Computed values

glassy In24.9Zn11.4Ga5.9O57.7 | r2SCAN+rVV10 (remark: a learned potential made the glass) | mean Born effective charge of gallium 2.90 e | mean Born effective charge of indium 3.23 e | mean Born effective charge of oxygen -2.12 e | mean Born effective charge of zinc 2.15 e
glassy La17.4Hf15.9Zr2.9O63.8 | r2SCAN+rVV10 (remark: a learned potential made the glass) | mean Born effective charge of hafnium 4.81 e | mean Born effective charge of lanthanum 4.16 e | mean Born effective charge of oxygen -2.56 e | mean Born effective charge of zirconium 4.80 e
glassy Y2Si2O7 | r2SCAN+rVV10 (remark: a learned potential made the glass) | mean Born effective charge of oxygen -1.97 e | mean Born effective charge of silicon 3.19 e | mean Born effective charge of yttrium 3.70 e
amorphous Al61P17B14Si8 oxide | r2SCAN+rVV10 (remark: a learned potential made the glass) | mean Born effective charge of aluminum 2.81 e | mean Born effective charge of boron 2.19 e | mean Born effective charge of oxygen -1.68 e | mean Born effective charge of phosphorus 3.53 e | mean Born effective charge of silicon 3.13 e
glassy silicon phosphorus oxide (Si0.71P0.29O2.145) | r2SCAN+rVV10 (remark: a learned potential made the glass) | mean Born effective charge of oxygen -1.55 e | mean Born effective charge of phosphorus 3.40 e | mean Born effective charge of silicon 3.32 e
glassy Ta23.5Ti3.8Si2.1O70.6 | r2SCAN+rVV10 (remark: a learned potential made the glass) | mean Born effective charge of oxygen -2.45 e | mean Born effective charge of silicon 4.22 e | mean Born effective charge of tantalum 6.18 e | mean Born effective charge of titanium 4.95 e
glassy Al27.2La12.8O60 | r2SCAN+rVV10 (remark: a learned potential made the glass) | mean Born effective charge of aluminum 2.69 e | mean Born effective charge of lanthanum 3.96 e | mean Born effective charge of oxygen -2.07 e
amorphous As33Se53S14 | r2SCAN+rVV10 (remark: a learned potential made the glass) | mean Born effective charge of arsenic 1.84 e | mean Born effective charge of sulfur -1.20 e | mean Born effective charge of selenium -0.84 e
glassy Hf17.3Si11.4Zr8.1O42.3N20.9 | r2SCAN+rVV10 (remark: a learned potential made the glass) | mean Born effective charge of hafnium 4.89 e | mean Born effective charge of nitrogen -2.88 e | mean Born effective charge of oxygen -2.45 e | mean Born effective charge of silicon 3.51 e | mean Born effective charge of zirconium 4.90 e
glassy Zn32.2Si11.9O55.9 | r2SCAN+rVV10 (remark: a learned potential made the glass) | mean Born effective charge of oxygen -1.86 e | mean Born effective charge of silicon 3.17 e | mean Born effective charge of zinc 2.07 e
glassy Ti17.4Zn12Ba5.8Ta3.5O61.3 | r2SCAN+rVV10 (remark: a learned potential made the glass) | mean Born effective charge of barium 2.90 e | mean Born effective charge of oxygen -2.35 e | mean Born effective charge of tantalum 5.88 e | mean Born effective charge of titanium 4.60 e | mean Born effective charge of zinc 2.27 e
amorphous Hf64Lu36 oxynitride with 50% N | r2SCAN+rVV10 (remark: a learned potential made the glass) | mean Born effective charge of hafnium 4.60 e | mean Born effective charge of lutetium 3.76 e | mean Born effective charge of nitrogen -3.24 e | mean Born effective charge of oxygen -2.68 e
glassy Si24.3La9.7B6.5O32.7N26.8 | r2SCAN+rVV10 (remark: a learned potential made the glass) | mean Born effective charge of boron 1.99 e | mean Born effective charge of lanthanum 3.99 e | mean Born effective charge of nitrogen -2.37 e | mean Born effective charge of oxygen -2.04 e | mean Born effective charge of silicon 3.22 e
glassy Si20.9Ca18.6O60.5 | r2SCAN+rVV10 (remark: a learned potential made the glass) | mean Born effective charge of calcium 2.34 e | mean Born effective charge of oxygen -1.77 e | mean Born effective charge of silicon 3.02 e
glassy SiN:H (35 at.% Si, 40 at.% N and 25 at.% H, 2.062 g/cm3) | r2SCAN+rVV10 (remark: a learned potential made the glass) | mean Born effective charge of hydrogen -0.27 e | mean Born effective charge of nitrogen -2.24 e | mean Born effective charge of silicon 2.75 e
glassy Si30.7B9.2O30.1N30.1 | r2SCAN+rVV10 (remark: a learned potential made the glass) | mean Born effective charge of boron 2.09 e | mean Born effective charge of nitrogen -2.13 e | mean Born effective charge of oxygen -1.82 e | mean Born effective charge of silicon 3.24 e
glassy Si33.1B3.3O48.3N15.3 | r2SCAN+rVV10 (remark: a learned potential made the glass) | mean Born effective charge of boron 2.01 e | mean Born effective charge of nitrogen -1.99 e | mean Born effective charge of oxygen -1.69 e | mean Born effective charge of silicon 3.19 e
amorphous Al44Ti33Si17La6 oxide | r2SCAN+rVV10 (remark: a learned potential made the glass) | mean Born effective charge of aluminum 3.01 e | mean Born effective charge of lanthanum 4.21 e | mean Born effective charge of oxygen -2.06 e | mean Born effective charge of silicon 3.43 e | mean Born effective charge of titanium 4.38 e
glassy Si17.8B13.9Ge3.9O64.3 | r2SCAN+rVV10 (remark: a learned potential made the glass; the cells have voids) | mean Born effective charge of boron 2.25 e | mean Born effective charge of germanium 3.14 e | mean Born effective charge of oxygen -1.59 e | mean Born effective charge of silicon 3.28 e
glassy In29Si9.2O61.8 | r2SCAN+rVV10 (remark: a learned potential made the glass) | mean Born effective charge of indium 3.25 e | mean Born effective charge of oxygen -2.01 e | mean Born effective charge of silicon 3.26 e
amorphous Hf51Al49 oxynitride with 34% N | r2SCAN+rVV10 (remark: a learned potential made the glass) | mean Born effective charge of aluminum 2.90 e | mean Born effective charge of hafnium 4.60 e | mean Born effective charge of nitrogen -2.83 e | mean Born effective charge of oxygen -2.34 e
glassy Al26.2La19O29.1N25.8 | r2SCAN+rVV10 (remark: a learned potential made the glass) | mean Born effective charge of aluminum 2.52 e | mean Born effective charge of lanthanum 3.99 e | mean Born effective charge of nitrogen -2.76 e | mean Born effective charge of oxygen -2.42 e
glassy GeAsTeSe (atomic ratio Ge:As:Te:Se = 18:39:28:15) | r2SCAN+rVV10 (remark: a learned potential made the glass) | mean Born effective charge of arsenic 0.40 e | mean Born effective charge of germanium 2.00 e | mean Born effective charge of selenium -1.65 e | mean Born effective charge of tellurium -0.96 e
glassy Si20.1La13.2Mg3.3O63.4 | r2SCAN+rVV10 (remark: a learned potential made the glass) | mean Born effective charge of lanthanum 3.96 e | mean Born effective charge of magnesium 2.10 e | mean Born effective charge of oxygen -1.94 e | mean Born effective charge of silicon 3.20 e
glassy Ta19.1Y7.1La6.1O67.6 | r2SCAN+rVV10 (remark: a learned potential made the glass) | mean Born effective charge of lanthanum 4.37 e | mean Born effective charge of oxygen -2.43 e | mean Born effective charge of tantalum 5.73 e | mean Born effective charge of yttrium 4.06 e
glassy Si23.1Zn15.4O61.5 | r2SCAN+rVV10 (remark: a learned potential made the glass) | mean Born effective charge of oxygen -1.71 e | mean Born effective charge of silicon 3.19 e | mean Born effective charge of zinc 2.00 e
glassy In26.4Ge11.3O62.3 | r2SCAN+rVV10 (remark: a learned potential made the glass) | mean Born effective charge of germanium 3.49 e | mean Born effective charge of indium 3.30 e | mean Born effective charge of oxygen -2.04 e
amorphous Zr40La38Ba15Ge7 oxide | r2SCAN+rVV10 (remark: a learned potential made the glass) | mean Born effective charge of barium 2.80 e | mean Born effective charge of germanium 3.33 e | mean Born effective charge of lanthanum 4.11 e | mean Born effective charge of oxygen -2.48 e | mean Born effective charge of zirconium 4.82 e
amorphous Si72Y18Al10 oxide | r2SCAN+rVV10 (remark: a learned potential made the glass) | mean Born effective charge of aluminum 2.72 e | mean Born effective charge of oxygen -1.74 e | mean Born effective charge of silicon 3.23 e | mean Born effective charge of yttrium 3.47 e
glassy Sn22.8Zn12.5Al2.7O62 | r2SCAN+rVV10 (remark: a learned potential made the glass) | mean Born effective charge of aluminum 2.99 e | mean Born effective charge of oxygen -2.06 e | mean Born effective charge of tin 4.04 e | mean Born effective charge of zinc 2.21 e
glassy Zn23.1Ga8.8W8O60.2 | r2SCAN+rVV10 (remark: a learned potential made the glass) | mean Born effective charge of gallium 2.94 e | mean Born effective charge of oxygen -1.93 e | mean Born effective charge of tungsten 4.96 e | mean Born effective charge of zinc 2.19 e
glassy Al19.6Hf14.9Ta1.8O63.7 | r2SCAN+rVV10 (remark: a learned potential made the glass) | mean Born effective charge of aluminum 2.93 e | mean Born effective charge of hafnium 4.75 e | mean Born effective charge of oxygen -2.17 e | mean Born effective charge of tantalum 5.53 e